Computed values

Crystal	Space group	Theory	Result
K2Si4O9	P6_3/m, #176	HSE06	calculated band gap 6.65 eV
ordered Mg0.5Zn0.5SiAs2	I-4, #82	mBJ	calculated excess of the least direct gap over the band gap in mBJ 0.00 eV